Simulation summary

We ran DFT-HSE06 on the (001) surface of Ti$_2$Pd$_5$ (space group C2/c, no. 15) (10.6 Å thick layer) and found that its density of states within about 0.2 eV of the Fermi energy is 0.462 states/eV per atom. We ran DFT-r2SCAN on the (001) surface of VP4 (space group C2/m) (4.9 Å film) and found that its density of states within about 0.2 eV of the Fermi energy is 0.767 states/eV per atom. We ran DFT-r2SCAN on Au$_4$Ag (space group C2/m, no. 12) and found that its density of states within about 0.2 eV of the Fermi energy is 0.250 states/eV per atom. We ran MS-B86bl on the (010) surface of MgNiSi (space group Pnma) (11.9 Å film) and found that its density of states within about 0.2 eV of the Fermi energy is 0.406 states/eV per atom.